Simulation summary

Within r2SCAN meta-GGA, triclinic Li<sub>4</sub>CaZnFe<sub>4</sub>O<sub>10</sub> in P1 is found to have a maximum atomic magnetic moment μ<sub>max</sub> of 3.59 Bohr magnetons, a magnetic polarization J of 0.00 T and an E(lowest non-FM order) − E(FM) of -263 meV per magnetic atom. Ta5Co3Sn4 in P-43m was studied in r2SCAN meta-GGA, where its maximum atomic magnetic moment μ<sub>max</sub> equals 0.09 Bohr magnetons, its magnetic polarization J equals 0.05 T, its abs(P(E<sub>F</sub>)) equals 62 % and its E(lowest non-FM order) − E(FM) equals 2 meV per magnetic atom.